First-principles data

r²SCAN gives the Ti-Ag compound TiAg (Pmma) a calculated band gap of 0.00 eV. rSCAN gives BaCaSi4 (P6/mmm) (1 + 1 superlattice) a near-Fermi-level density of states (DOS, window half-width ≈ 0.4 eV) of 0.470 states/eV per atom. MACE-MPA-0 (machine-learned potential) predicts that the barium platinum gallium germanide BaPtGaGe2 (I4mm) has an elastic stiffness coefficient c44 of 40.15 GPa, a highest zone-center phonon frequency of the computed cell of 174.3 cm^-1, a Poisson's ratio from the Hill-averaged bulk and shear moduli of 0.294, a longitudinal wave speed cL in a polycrystal of 3.702 km/s, an aggregate shear-wave velocity VS of 1.999 km/s and an elastic Debye temperature θD of 236.2 K. r²SCAN gives PtSi2 (Fm-3m) an enthalpy of formation of -0.43 eV per atom. Experiment gives NbCo2 (Fd-3m) a formation enthalpy of -13.7 kcal/mol (298 K). r²SCAN gives C15 NbCo2 an enthalpy of formation of 0.00 eV per atom. AM05 predicts that Lu3InC (Pm-3m) (remark: doubtful: the average over energy may be far from the value at the Fermi level itself, and can even change the other way) has a near-Fermi-level density of states (DOS, window half-width ≈ 0.4 eV) of 0.299 states/eV per atom. WC predicts that PbSnTeSe (Pm) (m/n superlattice, m = 1, n = 1) has a calculated band gap of 0.43 eV. r²SCAN predicts that Ti2Tc2NiPdAl2 (P-4m2) (1 + 1 superlattice) (remark: doubtful: the average over energy may be far from the value at the Fermi level itself, and can even change the other way) has a near-Fermi-level density of states (DOS, window half-width ≈ 0.4 eV) of 0.270 states/eV per atom. BEEF-vdW gives the Mo-Co-Pt compound Mo2CoPt (I4/mmm) a V/N of 14.3 A^3/atom. HSE06 predicts that the yttrium iron carbide YFeC2 (Cc) has a calculated band gap of 0.00 eV. r²SCAN predicts that NiIr2Si2 (P-3m1) has a lattice constant a of 3.932 Å, a length of lattice vector c of 5.003 Å, a ρ_calc of 12.38 g cm⁻³, a mean nearest-neighbor separation of 2.382 Å and a Ni–neighbour distance averaged over the 6 closest atoms of 2.450 Å. MS0 gives the Cr-Fe-Ni compound CrFeNi8 (P4/n) (m/n superlattice, m = 2, n = 2) a near-Fermi-level density of states (DOS, window half-width ≈ 0.4 eV) of 0.848 states/eV per atom, a spin polarisation in the vicinity of the Fermi level of -34.65 % and a maximum atom-resolved spin moment of 3.089 Bohr magnetons. rev-vdW-DF2 gives NiPdB (P4/nbm) (2 + 2 superlattice) (remark: doubtful: it includes the strain energy of another functional's geometry) an enthalpy of formation of -0.15 eV per atom. HISS gives the zirconium niobium molybdenum silicide ZrNbMo2Si2 (Pmn21) a calculated band gap of 0.00 eV. r2SCAN+rVV10 predicts that the tantalum molybdenum chromium carbide TaMoCr2C2 (Pm) has a calculated band gap of 0.00 eV. r2SCAN+SOC gives the Sr-Ag-In-Sn compound SrAgIn2Sn (I4mm) a V/N of 27.0 A^3/atom. PBEsol gives the Nb-Cr compound Nb5Cr (Cmmm) a near-Fermi-level density of states (DOS, window half-width ≈ 0.4 eV) of 1.248 states/eV per atom. PBEsol gives HfSc2Au (P4/mmm) a V/N of 20.5 A^3/atom. HSE06 predicts that a 2D sheet of Mn2SSe2 (parallel-stacked bilayer, Se on top of S) has a total magnetic moment per atom of 1.60 Bohr magnetons per atom. rVV10 gives a 2D sheet of tantalum(IV) selenide (untwisted bilayer, Se over a subsurface Se site of the other layer) a calculated band gap of 0.00 eV. TM gives the Nb-Pd compound Nb2Pd (I4/mcm) (remark: doubtful: it includes the strain energy of another functional's geometry) an enthalpy of formation of -0.06 eV per atom. r²SCAN predicts that the hafnium tantalum niobium silicide Hf2TaNbSi2 (Pma2) (m/n superlattice, m = 1, n = 1) has a V/N of 17.2 A^3/atom. r²SCAN predicts that SrCaNi2Sn2Ge4 (Amm2) (m/n superlattice, m = 1, n = 1) has an enthalpy of formation of -0.40 eV per atom. PBEsol gives CrWMn2O8 (Amm2) (1 + 1 superlattice) an enthalpy of formation of -1.82 eV per atom. mBEEF gives the lutetium indium lead carbide Lu6InPbC2 (P4/mmm) (m/n superlattice, m = 1, n = 1) (remark: doubtful: it includes the strain energy of another functional's geometry) an enthalpy of formation of -0.66 eV per atom. r2SCAN+rVV10 gives the tin lead oxide SnPbO2 (Pm) (m/n superlattice, m = 1, n = 1) a V/N of 18.4 A^3/atom. PBEsol+DMFT gives WMoAs2Br2 (P3m1) a largest screened d-shell local moment in the paramagnetic phase of 0.060 Bohr magnetons and a largest instantaneous d-electron local moment of 1.717 Bohr magnetons. WC gives InGaBiAs (Pmm2) (1 + 1 superlattice) a near-Fermi-level density of states (DOS, window half-width ≈ 0.4 eV) of 0.136 states/eV per atom. TASK predicts that Li2SiS3 (Cc) (remark: doubtful) has a hole effective mass mh* harmonically averaged over directions of 2.340 m0. PBEsol predicts that the Ag-Au-In compound AgAu6In (P-6m2) has an enthalpy of formation of -0.10 eV per atom. HSE06 predicts that CsNaZn2AsP (P4mm) (m/n superlattice, m = 1, n = 1) has a ρ_calc of 4.223 g cm⁻³, a mean nearest-neighbor separation of 2.772 Å, a lattice constant a of 4.188 Å, a length of lattice vector c of 8.801 Å, a P–neighbour distance averaged over the 4 closest atoms of 2.481 Å and an As–neighbour distance averaged over the 4 closest atoms of 2.646 Å. r²SCAN gives the bismuth indium phosphide BiInP2 (R3m) a near-Fermi-level density of states (DOS, window half-width ≈ 0.4 eV) of 0.362 states/eV per atom.